* Ta2Nb3Mn (R-3m): GGA-PBEsol elastic stiffness coefficient c33 288.9 GPa, elastic stiffness coefficient c44 75.52 GPa, Poisson's ratio (Voigt–Reuss–Hill average) 0.346, longitudinal acoustic velocity (polycrystalline average) 5.113 km/s, vt (polycrystal) 2.483 km/s, Debye temperature derived from elastic moduli 324.1 K
* ordered CdS0.5Se0.5 (P-4m2), ε_biax = +3% in the (110) plane: LDA E_strain 6.344 meV/atom, mean in-plane stress (negative in compression) 1.356 GPa
* Ag2CdGeSeTe3 (Cm): r²SCAN shortest Se–X distance (X in the first shell) 2.410 Å, largest Se–ligand distance in the first coordination shell 2.733 Å
* SrPb3O4 (I4mm): r²SCAN average volume per atom 20.5 Å³/atom